Simulation summary

Compound, Space group, System, Method, Remark, Nuclear quadrupole coupling constant (NQCC) of gallium-69 [MHz]
wurtzite GaN, P63mc, "interstitial Ni, charge +1, spin 1/2, about Cs symmetry, nucleus: Ga with 4 N at 1.90 to 2.04 Å and 1 Ni at 2.38 Å, 2.38 Å from the atom with the most spin", DD-PBE0 on HSE06 geometries, "the sign means little, as η is near 1", 28.4